Compound  Space group  System  Theory  Remark  Result
the aqueous cleavage of the Si-N bond of SiF3-NHBH2 (a cluster model of SiBN) by HF  -  3 further explicit waters, etchant at 1 mol/L, associative path  r2SCAN-D4/SMD//B3LYP-D4  this method missed its lab check; in ωB97M-V/SMD it lies below a neighboring minimum, so is no barrier from that side  free energy of the third transition state (Si-N bond breaking) with respect to the isolated reactants at 25 °C 17.5 kJ mol⁻¹
Se substituted for the threefold N of a dangling bond backed by two Ga and one Al, near the interface of Si3N4 with the polar faces of Al0.25Ga0.75N  -  at a depth of 1.1 Å in Al0.25Ga0.75N, measured from interface 2 between its N face (000-1) and Si3N4  HISS  one site in one model; shallow levels aren't counted; includes a wider rearrangement of the stack; the carrier is trapped on other atoms nearby  stable defect charge at E_F − E_V = 0, with E_V that of Al0.25Ga0.75N 0.00 e; q (E_F at Al0.25Ga0.75N CBM) -2 e
B2H6 on clean Cu(100)  -  non-dissociative adsorption, θ = 0.99 nm⁻²  r2SCAN+rVV10  -  length of the shortest adsorbate-to-surface B-Cu bond 2.54 Å; length of the shortest adsorbate-to-surface H-Cu bond 1.85 Å; maximum adsorption-induced B–H bond length change 0.032 Å
a-Si:H with 10 at.% H (H12Si108 model)  -  reaction Si-H + H2S → Si-SH + H2 of one molecule with one Si-H bond, one 1.5 Å Si–H bond chosen for a low-energy product, attacked Si bonded to 1 H and 3 Si, leaving H bonded to 1 Si  PBE0-D3(BJ) on r2SCAN+rVV10 geometries  barely checked against measurements; a learned potential made the glass; some cells of the glass have a lower form; probably about 0.2 eV too low, to judge by coupled cluster on molecules  TS energy (relative to the isolated molecule and bare glass) 1.37 eV
8-formula-unit perovskite CaTiO3 cell containing 1 Mg and 2 Nb in place of Ti atoms  -  minimum-energy configuration among those sampled, fully optimized, P1 symmetry, a ≤ b ≤ c in pseudocubic notation, monodomain, clamped-cell response at 0 K  DFT (LDA)  the same calculation in r2SCAN+rVV10 missed its lab check; the cell is polar, so this may be a frozen ferroelectric's response; r2SCAN+rVV10 overestimates undoped CaTiO3's permittivity  large-signal permittivity along b over ±1 MV/cm 110; electric-field-induced polarisation at 1 MV/cm along the stiffer of +b and −b 9.47 μC/cm2; stored energy density U under an electric field of 1 MV/cm in the less polarizable sense along b 3.96 J/cm³; change in polarization on applying 1 MV/cm along the softer of the ±b directions 9.76 μC/cm2; stored energy density ∫E dP from 0 to 1 MV/cm along b, on the softer side of the P–E curve 4.21 J/cm³
AB-type thermal ALD of Ru on Ru(10-11) (A = Ru(1,3-butadiene)(PhEt), B = O3)  -  doses: 10 Pa for 2 s then 100 Pa for 10 s, with 5 s purges, PhEt: ethylbenzene  a mean-field microkinetic model on optB88-vdW//rev-vdW-DF2 (worse than guessing on published processes)  this model missed its lab check; the precursor already loosens a ligand as it lands; the model has no sink for the precursor's carbon, so any that stays limits growth; saturation is unsure, as dense layers rebuild the surface; no growth of Ru, with solid RuO2 favoured; that may be false, as this functional puts deposition too far uphill  net Ru gain per ALD cycle at a substrate temperature of 100 °C 0.00 atoms/nm²
Ta  Im-3m  interstitial Ta at the 1/2⟨111⟩ edge dislocation, Burgers vector 1/2⟨111⟩, line along ⟨112⟩, glide plane (110), one defect per 8.0 Å of line  RPBE on PBEsol geometries  the same calculation in r2SCAN missed its lab check; may not be converged with the cell's size  binding energy to the dislocation (positive = attractive) 3.99 eV
Si–O bond rupture by aqueous H2PO4⁻ attack on borosilicate glass modeled as the Si(OH)3–OB(OH)3⁻ cluster  -  3 additional explicit H₂O, etchant at 1 mol L⁻¹, associative reaction path  PBE0-D3(BJ)/SMD//B3LYP-D4  this method missed its lab check; continuum solvation is poor at so high a charge  ΔG(separated reactants → reactant complex) at 25 °C -12.1 kJ mol⁻¹; G(TS1) − G(separated reactants) for Si–O bond formation with H transfer at 25 °C 43.2 kJ mol⁻¹; relative Gibbs energy of the intermediate adduct (25 °C, separated reactants taken as zero) 31.8 kJ mol⁻¹; free energy of the second transition state (Si–O bond breaking) relative to the isolated reactants at 25 °C 35.2 kJ mol⁻¹; G_rel of the product complex (25 °C, reference: infinitely separated reactants) 0.9 kJ mol⁻¹
a-InGaZnO (In:Ga:Zn = 2:1:1)  -  O atom (bonded to 2 In and 1 Zn; to 3 In and 1 Zn without the defect; 2.74 Å from the defect) at an O vacancy holding one H (charge -1; as H on metal; the missing O was bonded to 3 In and 1 Zn; nearest metals Zn at 1.7 Å, In at 1.9 Å, In at 2.0 Å, In at 2.4 Å and Ga at 3.7 Å)  DFT (r2SCAN)  such values missed their lab check; a learned potential made the glass; it may ionize in a larger cell; metals trap two of the electrons, and in HSE06 such forms are almost never as stable as charge +1  ¹⁷O quadrupole coupling constant (C_Q) 4.95 MHz; quadrupole asymmetry parameter η 0.06
the reaction MoH2Cp2* → MoH2(Cp)* + (Cp)* on Si-terminated tetragonal MoSi2(112) precovered with 4.8 CH3 per nm²  -  1.65 nm² cell  RPBE//rev-vdW-DF2  the surface itself rearranges; the layer rearranges into a higher form than its reference, and a lower one may exist; DFT didn't follow the whole path  E_TS relative to the gas-phase reactant 4.68 eV
O vacancy capturing one H in amorphous In-Sn-O (In:Sn = 9:1)  -  -  DFT (r2SCAN)  a learned potential made the glass; not checked against measurements; in r2SCAN it would probably ionise first at most sites  standard deviation among sites of the lowest single-hop barrier for hydrogen hopping from a metal to a hydroxyl, charge state +1 0.22 eV; σ(E_a,min) over sites for a single metal-to-metal H hop, q = +1 0.62 eV
a-InGaZnO (In:Ga:Zn = 1:4:1)  -  O atom (bonded to 3 Ga; 3.67 Å from the defect) at interstitial H (charge +1; as a hydroxyl; nearest metals Ga at 2.3 Å, Ga at 2.4 Å, Ga at 2.7 Å, Ga at 3.0 Å and Ga at 3.0 Å)  DFT (r2SCAN)  such values missed their lab check; a learned potential made the glass  ¹⁷O quadrupole coupling constant (C_Q) 4.83 MHz; quadrupole asymmetry parameter η 0.34
cleavage of the Si–O bond by aqueous OH⁻ in the Si(OH)2F-OSiH3 cluster model of SiO2  -  6 additional explicit H₂O, etchant at 1 mol L⁻¹, associative reaction path  ωB97M-V/SMD//B3LYP-D4  this method missed its lab check  electronic energy of INT3 (adduct) relative to the separated reactants -116.2 kJ mol⁻¹; ΔE_elec of TS4 (Si–O cleavage) vs. separated reactants -65.7 kJ mol⁻¹; E_el(product complex) − E_el(separated reactants) -97.9 kJ mol⁻¹
S-covered Rh(100) at a coverage of 13.9 S atoms/nm², starting from the clean surface  -  reaction 1/2 S2(g) → S(surface), surface area of 1.15 nm² per cell  rev-vdW-DF2//r2SCAN+rVV10  r2SCAN+rVV10 missed its lab check; a rebuilt layer, which a real surface needn't reach; r2SCAN+rVV10's magnetism here may be an artefact  mean ΔE_rxn from zero up to this coverage -2.26 eV; avg. reaction energy, initial coverage 10.5 nm⁻², final coverage as stated -1.11 eV
ordered Mg0.5Zn0.5O  Pmc21  substitutional Ru on the Zn site (Ru(Zn)), ordered alloy, at the chemical-potential limit that minimizes the defect formation energy, μ_Ru = 0 eV and μ_Zn = -1.49 eV referenced to the elements  r2SCAN with HSE06 band edges  the host itself is unstable; the chemical potentials are unsure; the defect may not keep this charge in a larger cell; an unsure finite-size correction; not checked against measurements  formation energy in the +4 charge state with the Fermi level at the valence band maximum -1.67 eV
amorphous Ga-Zn mixed oxide with a molar Ga-to-Zn ratio of 1:1  -  Zn atom (bonded to 4 O; 2.90 Å from the defect) at an O vacancy holding two H (charge +2; as one H on metal and a hydroxyl; the missing O was bonded to 2 Ga and 1 Zn; nearest metals Ga at 1.5 Å, Zn at 2.4 Å, Ga at 2.5 Å, Zn at 3.1 Å and Zn at 3.3 Å)  HSE06 on r2SCAN geometries  such values missed their lab check; a learned potential made the glass  ⁶⁷Zn C_Q 21.4 MHz